With VASP (PBEsol with hybrid band edges), we obtain for a 4H-SiC crystal grown in hydrogen (10^−1 bar, 1550 °C, anion share 1) with Al incorporated at 10^17.75 cm⁻³ (remark: hydrogen from H2 or its compound with the anion, whichever gives it the lower chemical potential) a log10 of the free hole concentration p in cm⁻³ of 15.72, a log₁₀ of the concentration of compensating charges in cm⁻³ of 13.29 and a thermodynamic supersaturation of -1.06 eV.
Calculations on Be-doped BP (10^18.45 cm⁻³) grown at 1100 °C with an anion share of 1 with our DFT code (r2SCAN) yield a log10 of the free hole concentration p in cm⁻³ of 18.22, an acceptor binding energy of 0.0727 eV, a solid solubility as log10(atoms/cm³) of 18.22 and a thermodynamic supersaturation of 0.0765 eV.
With HSE (33% exact exchange) defect energies in mass action, we obtain for P-doped CdTe (10^17.75 cm⁻³) grown at 1000 °C with an anion share of 0.2 a log10 of the free hole concentration p in cm⁻³ of 17.61, a log₁₀ of the concentration of compensating charges in cm⁻³ of 16.55 and a thermodynamic supersaturation of -0.588 eV.
Calculations on Zn-doped GaAs (10^19.3 cm⁻³) grown at 1000 °C with an anion share of 0.5 with our DFT code (r2SCAN) yield a log10 of the free hole concentration p in cm⁻³ of 19.30, a log₁₀ of the concentration of compensating charges in cm⁻³ of 14, a solid solubility as log10(atoms/cm³) of 20.75 and a thermodynamic supersaturation of -0.853 eV.
Calculations on Nb-doped MoS2 (10^19 cm⁻³) grown at 1100 °C with an anion share of 0.85 with VASP (PBEsol with hybrid band edges) yield a log10 of the free hole concentration p in cm⁻³ of 17.83, an acceptor binding energy of 0.177 eV, a solid solubility as log10(atoms/cm³) of 20.52 and a thermodynamic supersaturation of -0.954 eV.
With HSE (33% exact exchange) defect energies in mass action, we obtain for CuI with 40% CuBr, doped with 10^18 cm⁻³ Li, grown at 350 °C with anion share 1 a log10 of the free hole concentration p in cm⁻³ of 20.51.
With our DFT code (r2SCAN), we obtain for Cd-doped GaAs (10^17 cm⁻³) grown at 700 °C with an anion share of 0.4 a log10 of the free hole concentration p in cm⁻³ of 16.97, an acceptor binding energy of 0.0278 eV and a thermodynamic supersaturation of -0.737 eV.
Calculations on GaAs doped to 10^18 cm⁻³ with carbon and heat-treated at 350 °C following growth at 1000 °C in 10^−3.5 bar of hydrogen with the anion chemical potential a fraction 0 of the way from the anion-poor to the anion-rich limit with VASP (PBEsol with hybrid band edges) yield a log10 of the free hole concentration p in cm⁻³ of 17.97, an acceptor binding energy of 0.0205 eV, a log₁₀ of the concentration of compensating charges in cm⁻³ of 14.46 and a thermodynamic supersaturation of 0.579 eV.
With HSE (33% exact exchange) defect energies in mass action, we obtain for zinc-doped GaSb with a dopant concentration of 10^17.8 cm⁻³, annealed at 400 °C after growth at 400 °C, an anion share of 0.6 and a hydrogen partial pressure of 10^−1 bar a log10 of the free hole concentration p in cm⁻³ of 17.80, a solid solubility as log10(atoms/cm³) of 20.28 and a thermodynamic supersaturation of -0.801 eV.
With VASP (PBEsol with hybrid band edges), we obtain for Mg-doped InP (10^18 cm⁻³) grown at 1000 °C with an anion share of 0.7 a log10 of the free hole concentration p in cm⁻³ of 17.89, an acceptor binding energy of 0.0331 eV, a log₁₀ of the concentration of compensating charges in cm⁻³ of 16.78, a solid solubility as log10(atoms/cm³) of 19.05 and a thermodynamic supersaturation of -0.317 eV.
With VASP (PBEsol with hybrid band edges), we obtain for silicon containing 10^18.7 Ga atoms/cm³ and 10^20 Sn atoms/cm³ as grown in a 10^0 bar hydrogen ambient at 1200 °C a log10 of the free hole concentration p in cm⁻³ of 18.57.
With VASP (PBEsol with hybrid band edges), we obtain for Na-doped CuI (10^15.1 cm⁻³) grown at 200 °C with an anion share of 1 a log10 of the free hole concentration p in cm⁻³ of 19.03, an acceptor binding energy of 0.150 eV, a log₁₀ of the concentration of compensating charges in cm⁻³ of 16.09 and a thermodynamic supersaturation of -0.0549 eV.